Within HSE06, B19 WIr (+2.4% [001] uniaxial strain) is found to have a computed band-gap energy of 0.0 eV.

cinnabar (mercury(II) sulfide) in P3221, trigonal (+1.5% shear deformation between [1-100] and [11-20]) was studied in QSGW, where its computed band-gap energy equals 3.0 eV. As measured, unstrained HgS (α (cinnabar, hexagonal), P3121) has a band gap of 2.0 eV.

Within PBEsol, orthorhombic intermetallic HfCuPb in Pnma, orthorhombic (ε_biax = +2% in the (100) plane) is found to have a computed band-gap energy of 0.0 eV.

Within rSCAN, Co4Cu3Pd in P-6m2 is found to have a computed band-gap energy of 0.0 eV.